Simulation summary

With PBE0-D3(BJ)//ωB97X-D3(BJ), we obtain for the reaction Ru(NH2)(g) + e⁻ → Ru⁺(g) + NH2(g) + 2e⁻ (remark: not checked against measurements; an atom's spin-orbit lowering may be too small) a thermochemical threshold at 0 K of 9.93 eV.